With RPBE//rev-vdW-DF2, we obtain for the reaction Al(N(CH3)2)3* → Al(N(CH3)2)2* + N(CH3)2* on Al/Ni-terminated NiAl(110) precovered with 2.4 acac per nm² (1.64 nm² cell, acac: acetylacetonate) (remark: the reactant is unbound in this method, so this means little) an E_a from the adsorbed reactant of 0.76 eV.
Calculations on the PtSe2/In2Te3 heterobilayer with polar α-In2Se3-type In2Te3 (2×2 on √3×√3R30° supercell, mismatch taken by the polar layer, difference toward-PtSe2 minus away-from-PtSe2 dipole) with rev-vdW-DF2 (remark: not checked against measurements; sensitive to the choice of valence shells) yield a ΔE of 1.28 meV Å⁻².
With r²SCAN ΔSCF on r²SCAN+rVV10 geometries, we obtain for a surface Hf atom (bonded to 6 O, and to F of the adsorbate; 1.0 Å below the adsorbate-free surface's top heavy atom) beside reacted ClF3 (split into ClF (on O) and 2 × F (on Hf)) on bare (001) surface of monoclinic HfO2 (surface coverage 0.95 nm⁻²) (remark: its lab check passed, but had no case like this; the surface is metastable, as it has a lower form; its calibration, in a metal, may not carry over; other products may be lower; less sure for a transition metal in a compound) a BE(Hf 4f7/2) relative to E_vac of the surface prior to adsorption (single-line experimental calibration) of 22.09 eV.
With DFT (r2SCAN), we obtain for an O atom (bonded to 3 In; to 4 In without the defect; 1.77 Å from the defect) at an O vacancy (charge +2; the missing O was bonded to 2 In and 1 Ga; nearest metals Ga at 2.1 Å, In at 2.4 Å, In at 2.4 Å, Zn at 2.9 Å and In at 3.5 Å) in amorphous InGaZnO_x (In/Ga/Zn molar ratio 10/1/1) (remark: not checked against measurements; a learned potential made the glass; without the cell's charged background, about 0.2 eV higher per unit of positive charge; with the core hole its sign may differ) an O 1s XPS binding energy shift (initial-state approximation) referenced to the mean of all O sites in the defect-free film of -0.24 eV and an initial-state chemical shift of the O 1s XPS binding energy from the same atom's defect-free value of 0.28 eV.
With optB88-vdW on rev-vdW-DF2 geometries, we obtain for an ordered monolayer of the aminosilane C12H29NSi (O-H* + R-SiMe2(NMe2) → O-SiMe2R* + HNMe2, R = octyl) on hydroxylated wurtzite ZnO(0001), with 5.6 bridging OH per nm² (remark: not checked against measurements; the polar slab has an unscreened field; a small difference, which magnifies errors) a grafting energy per additional molecule between grafting densities of 2.22 and 2.77 nm⁻² (negative = favourable) of -1.8 eV.
Calculations on one adsorbed Hf atom on an Mg(0001) substrate with transition-state theory on PBEsol with r²SCAN+rVV10's prefactor (remark: the same calculation in r2SCAN+rVV10 missed its lab check on barriers; a lower site may have been missed; the adatom is partly embedded, or the surface buckles under it) yield a jump rate per path along the easiest diffusion direction at 25 °C of 8.4e+09 s⁻¹ and a jump rate per path along the easiest diffusion direction at 100 °C of 2.2e+10 s⁻¹.
Calculations on InGaZnO4 (R3m) with Se on 11.1% of the Ga sites (1.4×10²¹ cm⁻³) (crystal with Ga and Zn in separate layers, periodic array of neutral dopants, at the undoped r2SCAN lattice, site symmetry m, no spin-orbit coupling) with HSE06 on r²SCAN geometries (remark: not checked against measurements; another form is close in energy, and other methods may prefer it; one dopant per cell can't show mixed charge states) yield a free-carrier-to-dopant ratio n_free/N_dop (carriers in host bands) of 0.00.
Calculations on the reaction N-H* + BCl3 → N-BCl2* + HCl (first ligand exchange) on α-cristobalite SiO2(101) surface with 4.9 NH2/nm² (cell area 1.63 nm²) with r²SCAN+rVV10 (remark: the surface is metastable, as it has a lower form) yield a change in outward dipole moment per cell from the pre-reaction to the post-reaction surface (any gaseous product removed) of -0.52 e Å.
Calculations on a free-standing (211) film of 5 cation layers cut from antipolar orthorhombic (Pbca) ZrO2 (indexed on a 10.1 × 5.3 × 5.1 Å cell, with 4 × (O replaced by NH) on each face per 91 Å² cell) with r²SCAN+rVV10 (remark: not checked against measurements) yield a percent change in the distance between cation planes 1 and 2 with respect to the bulk (counting inward from each surface and averaging the two) of -0.3 % and a percent change in the distance between cation planes 2 and 3 with respect to the bulk (counting inward from each surface and averaging the two) of 0.2 %.
With DFT (r2SCAN), we obtain for the complex formed by interstitial gallium and a boron dopant on a gallium site in hexagonal gallium nitride (charge +1, Cs symmetry, atom: the defect's B, with 1 N and 4 Ga as neighbours) a single-atom spring constant k_max along the stiffest direction with all other atoms clamped of 85.1 eV/Å², an on-site force constant along the intermediate principal axis (all other atoms fixed) of 4.59 eV/Å² and a smallest eigenvalue of the on-site force-constant matrix with all other atoms held fixed of 4.31 eV/Å².
Calculations on vacancy-compensated Be-doped Hf0.5Zr0.5O2 in the antipolar Pbca structure, 3.12% Be on cation sites, 1.56% V_O on O sites (Zr16Hf15BeO63 SQS supercell, one configuration, matched to the polar phase's (111) plane at +2% biaxial strain, own lowest-energy orientation) with HSE06 on r²SCAN+rVV10 geometries (remark: not checked against measurements) yield a theoretical energy gap (counting any defect levels) of 5.4 eV.
With hybrid DFT (HSE06), we obtain for a silver dopant on a niobium site in trigonal lithium niobate (remark: less sure for a partly filled d or f shell; the host's gap is unsure) a transition level (3−/4−) above E_v of 2.90 eV and a transition level (3−/4−) below E_c of 2.23 eV.